DFT results

* LiV₂O₄ (R3̄m): HSE06 theoretical direct band gap 0.41 eV
* BaSrMgAs₂ (Cmc2₁): r²SCAN+rVV10 theoretical direct band gap 1.43 eV
* RbLaBeSe₃ (Cmcm): HSE06 theoretical direct band gap 3.19 eV, theoretical Eg^SOC 3.00 eV
* BaCeSn₂S₆ (Pmc2₁): HSE06 theoretical direct band gap 0.87 eV
* NiN₂S₂ (C2/m): r²SCAN+rVV10 theoretical direct band gap 1.08 eV
* PdSb2F12 (P-1): HSE06 theoretical direct band gap 2.89 eV, theoretical Eg^SOC 2.87 eV, theoretical Eg^dir (with SOC) 2.89 eV
* AgAlP2Se6 (C2): HSE06 theoretical direct band gap 2.28 eV, theoretical Eg^SOC 1.98 eV [measured: AgAlP2Se6 (monoclinic): band gap = 2.42 eV]
* K₂AgU₃S₈ (Cm): HSE06 theoretical direct band gap 1.01 eV